Calculated properties

When Cs2TlPBr6 (Fm-3m) is calculated with r²SCAN, the formation enthalpy is -1.16 eV/atom.
We ran r²SCAN on Cu5 Li2 S5 (No. 160) (spin-restricted) and found that its formation enthalpy is -0.57 eV/atom.